r2SCAN with semicore states gives a Zn atom (bonded to 4 O at 1.94 to 2.05 Å) in amorphous InGaZnO4 of low density (5.24 g/cm³) (defect-free, quenched sample 1) (remark: such values missed their lab check; a learned potential made the glass) a ⁶⁷Zn quadrupole coupling C_Q (eQV_zz/h) of 21.1 MHz.